crystal & space group & case & method & remark & log10 of the vacancy concentration per host atom required to trap 50% of the S at 100 °C & log10 of the vacancy concentration per host atom required to trap 50% of the S at 400 °C & log10 of the vacancy concentration per host atom required to trap 50% of the S at 800 °C \\
\hline
Ti & P63/mmc & S trapped at a vacancy & PBEsol on rescaled r2SCAN geometries & not checked against measurements & -23.9 & -13.7 & -9.1 \\
Ni3Al & Pm-3m & S trapped at a vacancy of Al & r2SCAN+rVV10 on rescaled r2SCAN geometries & not checked against measurements; run without spin, though r2SCAN would give the crystal moments & -45.7 & -26.5 & -17.6 \\